First-principles data

beta-gallia [C2/m, monoclinic], O vacancy next to S incorporated on the O sublattice, first O site 3-coordinate by Ga, mean 1.91 Å, second O site 4-coordinate by Ga, mean 2.01 Å, spin-only moments 1 μB (charge +3) and 0 μB (charge +2); DFT-r2SCAN (remark: one charge is never the lowest (negative U); the same atoms are lower as another defect; the pair isn't bound at some charges; one charge would lose its carrier to a band; from an extrapolated curve; such values missed their lab check); energy released on relaxing charge state +3 from the equilibrium geometry of charge state +2 to its own 0.84 eV; Huang–Rhys factor S for relaxation in charge state +3 from the geometry of charge state +2 23
4H-SiC [P63mc], P on Si's site next to a vacancy of C, on the hexagonal site of Si and the quasi-cubic site of C, net spin 0 μB at charge +3 and 1 μB at charge +2, in a metastable form at charge +2; DD-r2SCAN (remark: the pair isn't bound at some charges; such values missed their lab check); energy released on relaxing charge state +3 from the equilibrium geometry of charge state +2 to its own 0.50 eV; Huang–Rhys factor S for relaxation in charge state +3 from the geometry of charge state +2 13; effective vibrational quantum ħΩ at charge +3 along the generalized coordinate Q between charge states +3 and +2 33 meV; energy released on relaxing charge state +2 from the equilibrium geometry of charge state +3 to its own 0.54 eV; Huang–Rhys factor S for relaxation in charge state +2 from the geometry of charge state +3 14; effective vibrational quantum ħΩ at charge +2 along the generalized coordinate Q between charge states +3 and +2 35 meV
bixbyite indium sesquioxide, Au incorporated on the In sublattice, In site, CN = 6 (O), d_avg = 2.18 Å, M = 0 μB (q = +2), 1 μB (q = +1); HISS (remark: one charge is never the lowest (negative U); such values missed their lab check); energy released on relaxing charge state +2 from the equilibrium geometry of charge state +1 to its own 1.48 eV; Huang–Rhys factor S for relaxation in charge state +2 from the geometry of charge state +1 27; effective vibrational quantum ħΩ at charge +2 along the generalized coordinate Q between charge states +2 and +1 52 meV; energy released on relaxing charge state +1 from the equilibrium geometry of charge state +2 to its own 1.47 eV; Huang–Rhys factor S for relaxation in charge state +1 from the geometry of charge state +2 35; effective vibrational quantum ħΩ at charge +1 along the generalized coordinate Q between charge states +2 and +1 39 meV
diamond-cubic germanium [Fd-3m, cubic], Pd at a substitutional site, total magnetic moment 1 μB for q = -1 and 0 μB for q = -2; HISS (remark: the spin is unsure; such values missed their lab check); energy released on relaxing charge state -1 from the equilibrium geometry of charge state -2 to its own 0.16 eV; Huang–Rhys factor S for relaxation in charge state -1 from the geometry of charge state -2 15; effective vibrational quantum ħΩ at charge -1 along the generalized coordinate Q between charge states -1 and -2 11 meV; energy released on relaxing charge state -2 from the equilibrium geometry of charge state -1 to its own 0.12 eV; Huang–Rhys factor S for relaxation in charge state -2 from the geometry of charge state -1 14; effective vibrational quantum ħΩ at charge -2 along the generalized coordinate Q between charge states -1 and -2 9 meV
anatase titania [I4_1/amd, tetragonal], Co incorporated on the Ti sublattice, μ_tot(q = +2) = 3 μB, μ_tot(q = +1) = 2 μB, q = +1 in a metastable atomic configuration; DFT-HSE06 (remark: the same atoms are lower as another defect; the spin is unsure; such values missed their lab check); energy released on relaxing charge state +2 from the equilibrium geometry of charge state +1 to its own 0.72 eV; Huang–Rhys factor S for relaxation in charge state +2 from the geometry of charge state +1 15; effective vibrational quantum ħΩ at charge +2 along the generalized coordinate Q between charge states +2 and +1 39 meV; energy released on relaxing charge state +1 from the equilibrium geometry of charge state +2 to its own 0.82 eV; Huang–Rhys factor S for relaxation in charge state +1 from the geometry of charge state +2 16; effective vibrational quantum ħΩ at charge +1 along the generalized coordinate Q between charge states +2 and +1 41 meV
cubic Sc2O3 [Ia-3], F on O's site, net spin 0 μB at charge +1 and 1 μB at charge 0; HISS (remark: such values missed their lab check); energy released on relaxing charge state +1 from the equilibrium geometry of charge state 0 to its own 1.45 eV; Huang–Rhys factor S for relaxation in charge state +1 from the geometry of charge state 0 30; effective vibrational quantum ħΩ at charge +1 along the generalized coordinate Q between charge states +1 and 0 44 meV; effective vibrational quantum ħΩ at charge 0 along the generalized coordinate Q between charge states +1 and 0 42 meV; free-to-bound emission linewidth at 0 K (hole capture in charge state 0) 0.65 eV
HfZrO4 [Pc], Al on Zr's site, net spin 1 μB at charge 0 and 0 μB at charge -1; HISS (remark: the same atoms are lower as another defect; such values missed their lab check); energy released on relaxing charge state 0 from the equilibrium geometry of charge state -1 to its own 1.57 eV; Huang–Rhys factor S for relaxation in charge state 0 from the geometry of charge state -1 45; effective vibrational quantum ħΩ at charge 0 along the generalized coordinate Q between charge states 0 and -1 31 meV; energy released on relaxing charge state -1 from the equilibrium geometry of charge state 0 to its own 1.63 eV; Huang–Rhys factor S for relaxation in charge state -1 from the geometry of charge state 0 43; effective vibrational quantum ħΩ at charge -1 along the generalized coordinate Q between charge states 0 and -1 34 meV
Si2N2O [Cmc21], vanadium (V, which isn't a vacancy) on Si's site, net spin 1 μB at charge 0 and 2 μB at charge -1; HISS (remark: such values missed their lab check); energy released on relaxing charge state 0 from the equilibrium geometry of charge state -1 to its own 1.03 eV; Huang–Rhys factor S for relaxation in charge state 0 from the geometry of charge state -1 16; effective vibrational quantum ħΩ at charge 0 along the generalized coordinate Q between charge states 0 and -1 56 meV; energy released on relaxing charge state -1 from the equilibrium geometry of charge state 0 to its own 1.03 eV; Huang–Rhys factor S for relaxation in charge state -1 from the geometry of charge state 0 17; effective vibrational quantum ħΩ at charge -1 along the generalized coordinate Q between charge states 0 and -1 53 meV
monoclinic HfO2 [P21/c], vacancy of Hf next to a vacancy of O, on the O site with 3 Hf neighbours at a mean 2.08 Å, net spin 1 μB at charge +1 and 0 μB at charge 0; DFT-HSE06 (remark: such values missed their lab check); energy released on relaxing charge state +1 from the equilibrium geometry of charge state 0 to its own 1.53 eV; Huang–Rhys factor S for relaxation in charge state +1 from the geometry of charge state 0 63; effective vibrational quantum ħΩ at charge +1 along the generalized coordinate Q between charge states +1 and 0 21 meV; energy released on relaxing charge state 0 from the equilibrium geometry of charge state +1 to its own 1.64 eV; Huang–Rhys factor S for relaxation in charge state 0 from the geometry of charge state +1 53; effective vibrational quantum ħΩ at charge 0 along the generalized coordinate Q between charge states +1 and 0 27 meV
hexagonal lanthanum(III) oxide [P-3m1, trigonal], C incorporated on the O sublattice, μ_tot(q = +1) = 1 μB, μ_tot(q = 0) = 2 μB, q = +1 in a metastable atomic configuration; DD-r2SCAN (remark: one charge is never the lowest (negative U); a lower electronic state was found; such values missed their lab check); energy released on relaxing charge state +1 from the equilibrium geometry of charge state 0 to its own 0.77 eV; Huang–Rhys factor S for relaxation in charge state +1 from the geometry of charge state 0 24; effective vibrational quantum ħΩ at charge +1 along the generalized coordinate Q between charge states +1 and 0 25 meV; energy released on relaxing charge state 0 from the equilibrium geometry of charge state +1 to its own 0.81 eV; Huang–Rhys factor S for relaxation in charge state 0 from the geometry of charge state +1 24; effective vibrational quantum ħΩ at charge 0 along the generalized coordinate Q between charge states +1 and 0 26 meV
wurtzite aluminium nitride, Ir incorporated on the Al sublattice, μ_tot(q = -2) = 2 μB, μ_tot(q = -3) = 1 μB, q = -3 in a metastable atomic configuration; DFT-HSE06 (remark: such values missed their lab check); energy released on relaxing charge state -2 from the equilibrium geometry of charge state -3 to its own 0.84 eV; Huang–Rhys factor S for relaxation in charge state -2 from the geometry of charge state -3 32; effective vibrational quantum ħΩ at charge -2 along the generalized coordinate Q between charge states -2 and -3 22 meV; energy released on relaxing charge state -3 from the equilibrium geometry of charge state -2 to its own 0.74 eV; Huang–Rhys factor S for relaxation in charge state -3 from the geometry of charge state -2 26; effective vibrational quantum ħΩ at charge -3 along the generalized coordinate Q between charge states -2 and -3 22 meV
diamond cubic elemental silicon, Se at a substitutional site next to Bi at a substitutional site, total magnetic moment 0 μB for q = +1 and 1 μB for q = 0; DFT-HSE06 (remark: it has rearranged away from the named sites; such values missed their lab check); energy released on relaxing charge state +1 from the equilibrium geometry of charge state 0 to its own 0.05 eV; Huang–Rhys factor S for relaxation in charge state +1 from the geometry of charge state 0 2.1; effective vibrational quantum ħΩ at charge +1 along the generalized coordinate Q between charge states +1 and 0 22 meV; energy released on relaxing charge state 0 from the equilibrium geometry of charge state +1 to its own 0.04 eV; Huang–Rhys factor S for relaxation in charge state 0 from the geometry of charge state +1 1.9; effective vibrational quantum ħΩ at charge 0 along the generalized coordinate Q between charge states +1 and 0 22 meV
rhombohedral perovskite lanthanum aluminum oxide, N incorporated on the O sublattice, μ_tot(q = +3) = 0 μB, μ_tot(q = +2) = 1 μB, q = +2 in a metastable atomic configuration; DD-r2SCAN (remark: it has rearranged away from the named sites; one charge is never the lowest (negative U); such values missed their lab check); energy released on relaxing charge state +3 from the equilibrium geometry of charge state +2 to its own 1.42 eV; Huang–Rhys factor S for relaxation in charge state +3 from the geometry of charge state +2 41; effective vibrational quantum ħΩ at charge +3 along the generalized coordinate Q between charge states +3 and +2 30 meV; effective vibrational quantum ħΩ at charge +2 along the generalized coordinate Q between charge states +3 and +2 30 meV; free-to-bound emission linewidth at 0 K (hole capture in charge state +2) 0.56 eV
zinc-blende SiGe, H interstitial next to C incorporated on the Si sublattice, ordered alloy, total magnetic moment 1 μB for q = 0 and 0 μB for q = -1, metastable configuration for q = -1; DD-r2SCAN (remark: the same atoms are lower as another defect; such values missed their lab check); energy released on relaxing charge state 0 from the equilibrium geometry of charge state -1 to its own 0.21 eV; Huang–Rhys factor S for relaxation in charge state 0 from the geometry of charge state -1 13; effective vibrational quantum ħΩ at charge 0 along the generalized coordinate Q between charge states 0 and -1 15 meV; energy released on relaxing charge state -1 from the equilibrium geometry of charge state 0 to its own 0.14 eV; Huang–Rhys factor S for relaxation in charge state -1 from the geometry of charge state 0 10; effective vibrational quantum ħΩ at charge -1 along the generalized coordinate Q between charge states 0 and -1 14 meV
rock-salt magnesia, Co incorporated on the Mg sublattice, total magnetic moment 3 μB for q = 0 and 2 μB for q = -1; HISS (remark: such values missed their lab check); energy released on relaxing charge state 0 from the equilibrium geometry of charge state -1 to its own 1.29 eV; Huang–Rhys factor S for relaxation in charge state 0 from the geometry of charge state -1 16; effective vibrational quantum ħΩ at charge 0 along the generalized coordinate Q between charge states 0 and -1 74 meV; energy released on relaxing charge state -1 from the equilibrium geometry of charge state 0 to its own 1.28 eV; Huang–Rhys factor S for relaxation in charge state -1 from the geometry of charge state 0 16; effective vibrational quantum ħΩ at charge -1 along the generalized coordinate Q between charge states 0 and -1 74 meV
cubic indium(III) phosphide [F-43m, cubic], Bi incorporated on the In sublattice, total magnetic moment 1 μB for q = +1 and 0 μB for q = 0; DFT-r2SCAN (remark: such values missed their lab check); energy released on relaxing charge state +1 from the equilibrium geometry of charge state 0 to its own 0.14 eV; Huang–Rhys factor S for relaxation in charge state +1 from the geometry of charge state 0 5.8; effective vibrational quantum ħΩ at charge +1 along the generalized coordinate Q between charge states +1 and 0 21 meV; energy released on relaxing charge state 0 from the equilibrium geometry of charge state +1 to its own 0.14 eV; Huang–Rhys factor S for relaxation in charge state 0 from the geometry of charge state +1 6.0; effective vibrational quantum ħΩ at charge 0 along the generalized coordinate Q between charge states +1 and 0 22 meV
zinc-blende GaAs [F-43m], F on As's site, net spin 1 μB at charge +1 and 0 μB at charge 0; DFT-HSE06 (remark: one charge is never the lowest (negative U); it has rearranged away from the named sites; such values missed their lab check); energy released on relaxing charge state 0 from the equilibrium geometry of charge state +1 to its own 0.85 eV
carbon [Fd-3m, cubic], N at a substitutional site, total magnetic moment 1 μB for q = 0 and 0 μB for q = -1; DFT-r2SCAN (remark: such values missed their lab check); energy released on relaxing charge state 0 from the equilibrium geometry of charge state -1 to its own 0.27 eV; Huang–Rhys factor S for relaxation in charge state 0 from the geometry of charge state -1 3.0; effective vibrational quantum ħΩ at charge 0 along the generalized coordinate Q between charge states 0 and -1 90 meV; energy released on relaxing charge state -1 from the equilibrium geometry of charge state 0 to its own 0.26 eV; Huang–Rhys factor S for relaxation in charge state -1 from the geometry of charge state 0 3.0; effective vibrational quantum ħΩ at charge -1 along the generalized coordinate Q between charge states 0 and -1 89 meV
hafnon (hafnium orthosilicate), Co incorporated on the Hf sublattice, total magnetic moment 3 μB for q = -2 and 2 μB for q = -3; DFT-HSE06 (remark: from an extrapolated curve; such values missed their lab check); energy released on relaxing charge state -3 from the equilibrium geometry of charge state -2 to its own 1.05 eV; Huang–Rhys factor S for relaxation in charge state -3 from the geometry of charge state -2 30
cubic Y2O3 [Ia-3], Sb on Y's site, on the Y site with 6 O neighbours at a mean 2.28 Å, net spin 0 μB at charge 0 and 1 μB at charge -1, in a metastable form at charge 0; DFT-r2SCAN (remark: one charge is never the lowest (negative U); such values missed their lab check); energy released on relaxing charge state 0 from the equilibrium geometry of charge state -1 to its own 1.77 eV
indium gallium zinc oxide [P2/m, monoclinic], O self-interstitial next to the O self-interstitial, no cation disorder, net spin moment 0 μB in charge state 0 and 1 μB in charge state -1, charge state 0 being a metastable configuration; DFT-r2SCAN (remark: a lower electronic state was found; it has rearranged away from the named sites; one charge is never the lowest (negative U); the pair isn't bound at some charges; such values missed their lab check); energy released on relaxing charge state 0 from the equilibrium geometry of charge state -1 to its own 1.19 eV
fluorite cerium(IV) oxide, Sc incorporated on the Ce sublattice, total magnetic moment 3 μB for q = +2 and 2 μB for q = +1; DD-r2SCAN (remark: the same atoms are lower as another defect; from an extrapolated curve; such values missed their lab check); energy released on relaxing charge state +2 from the equilibrium geometry of charge state +1 to its own 0.90 eV; Huang–Rhys factor S for relaxation in charge state +2 from the geometry of charge state +1 26
tetragonal SrTiO3 [I4/mcm], Mo on Ti's site, net spin 1 μB at charge +1 and 2 μB at charge 0; HISS (remark: depends on the cell's size; may include a distortion of the host itself; such values missed their lab check); energy released on relaxing charge state +1 from the equilibrium geometry of charge state 0 to its own 1.09 eV; Huang–Rhys factor S for relaxation in charge state +1 from the geometry of charge state 0 25; effective vibrational quantum ħΩ at charge +1 along the generalized coordinate Q between charge states +1 and 0 36 meV; energy released on relaxing charge state 0 from the equilibrium geometry of charge state +1 to its own 1.07 eV; Huang–Rhys factor S for relaxation in charge state 0 from the geometry of charge state +1 24; effective vibrational quantum ħΩ at charge 0 along the generalized coordinate Q between charge states +1 and 0 36 meV
β-trisilicon tetranitride [P6_3/m, hexagonal], C incorporated on the Si sublattice next to C incorporated on the Si sublattice, μ_tot(q = -1) = 1 μB, μ_tot(q = -2) = 0 μB, q = -2 in a metastable atomic configuration; DD-r2SCAN (remark: one charge is never the lowest (negative U); such values missed their lab check); energy released on relaxing charge state -1 from the equilibrium geometry of charge state -2 to its own 1.20 eV; Huang–Rhys factor S for relaxation in charge state -1 from the geometry of charge state -2 19; effective vibrational quantum ħΩ at charge -1 along the generalized coordinate Q between charge states -1 and -2 56 meV; energy released on relaxing charge state -2 from the equilibrium geometry of charge state -1 to its own 0.81 eV; Huang–Rhys factor S for relaxation in charge state -2 from the geometry of charge state -1 12; effective vibrational quantum ħΩ at charge -2 along the generalized coordinate Q between charge states -1 and -2 56 meV